First-principles data

transition-state theory on r2SCAN+rVV10 run on clean TiN(100) surface, reaction Mo(CO)6 → Mo(CO)5* + CO* at a full inhibitor layer of pivalic acid (bound by tBuCOOH → C5H9O2* + ½ H2; 3.9 per nm²), less one molecule per cell,, in-plane cell area 1.78 nm², pressure of the gas 10 Pa (remark: not checked against measurements; with estimated vibrations) finished: log10 of the reaction probability per surface collision at 250 °C = -27.4